Calculations on ZnVO2S (P4/mmm) with PBE yield an energy of formation of -1.34 eV/atom. Calculations on orthorhombic Ti3Mo5N8 (No. 25) with r2SCAN yield an energy of formation of -1.04 eV/atom. Calculations on orthorhombic RuNbO4 (No. 65) with LDA (remark: doubtful: it includes the strain energy of another functional's geometry) yield an energy of formation of -2.23 eV/atom. Calculations on trigonal VMoS3Se (No. 156) with PET-OMat-S (machine-learned potential) (remark: doubtful: it includes the strain energy of another functional's geometry) yield an energy of formation of -0.82 eV/atom.